First-principles data

With DFT (r2SCAN), we obtain for LaSi2 (space group I4/mmm) a mean density of states in a window of roughly ±0.2 eV centred on EF of 0.375 states/eV per atom and a Fermi velocity averaged over the Fermi surface of 7.692 10⁵ m/s.